First-principles data

[HSE06] Ba₂SiSnZn₂ (space group P-6m2), Sr-on-Ba substitution, sublattice concentration 1/8: density of states within about 0.4 eV of the Fermi energy = 0.251 states/eV per atom
[vdW-DF-cx] As₂AuBaPt (space group Cmme): density of states within about 0.4 eV of the Fermi energy = 0.302 states/eV per atom
[PBEsol] BaCaNi2Si2 (space group P4mm), Lu substituting for Ba, 1 in 4: density of states within about 0.4 eV of the Fermi energy = 0.713 states/eV per atom
[PBEsol] HfNi₆Sn (space group P4/mmm) (remark: doubtful: the average over energy may be far from the value at the Fermi level itself, and can even change the other way): density of states within about 0.4 eV of the Fermi energy = 0.569 states/eV per atom
[r²SCAN] LaRh6Sn4 (space group P-6m2), In substituting for Sn (9-fold site), 1 in 12: density of states within about 0.4 eV of the Fermi energy = 0.479 states/eV per atom
[HISS+SOC] HfTi2Al4 (space group I4/mmm), Pb substituting for Al, 1 in 16: density of states within about 0.4 eV of the Fermi energy = 0.427 states/eV per atom
[HSE06] FeSi₃Zr₃ (space group C2/m), Co-on-Fe substitution, sublattice concentration 1/6: density of states within about 0.4 eV of the Fermi energy = 0.322 states/eV per atom
[HSE06] Hf6Ta4Ga5Ge (space group Amm2), far pair: density of states within about 0.4 eV of the Fermi energy = 0.291 states/eV per atom
[r²SCAN] Ca₂Pt₄Si₃Sn (space group P-4m2), neutral vacant Si site (4-fold site), 30-atom supercell: density of states within about 0.4 eV of the Fermi energy = 0.426 states/eV per atom
[HSE06] Ba₃Mg₈Sr (space group R3m): density of states within about 0.4 eV of the Fermi energy = 0.764 states/eV per atom
[r²SCAN] Mg2In3MnS8 (space group R-3m): density of states within about 0.4 eV of the Fermi energy = 0.145 states/eV per atom, spin polarization P close to the Fermi level = 99.70 %, maximum site-projected spin moment = 4.004 μ_B
[HISS] Au₂Mg₃Zr (space group Pmc2₁), neutral Au-on-Mg antisite defect (next to 5 Au, 4 Mg and 4 Zr), 24-atom supercell: density of states within about 0.4 eV of the Fermi energy = 0.391 states/eV per atom
[LDA] AgAl₂Co (space group I-4m2): density of states within about 0.4 eV of the Fermi energy = 0.482 states/eV per atom
[HISS] Al₂PTi₆ (space group P-62m), neutral Al-on-Ti antisite defect (14-fold site), 54-atom supercell: density of states within about 0.4 eV of the Fermi energy = 0.500 states/eV per atom
[r²SCAN] Fe₄MgTi (space group F-43m), neutral Ti-on-Mg antisite defect, 24-atom supercell (remark: doubtful): density of states within about 0.4 eV of the Fermi energy = 0.650 states/eV per atom, spin polarization P close to the Fermi level = -35.17 %, net spin magnetisation per cell = 28.52 μ_B, maximum site-projected spin moment = 2.526 μ_B
[PBEsol] L10 CoNi, neutral vacant Co site, 32-atom supercell: density of states within about 0.4 eV of the Fermi energy = 1.174 states/eV per atom, spin polarization P close to the Fermi level = -67.92 %, net spin magnetisation per cell = 35.78 μ_B, maximum site-projected spin moment = 1.729 μ_B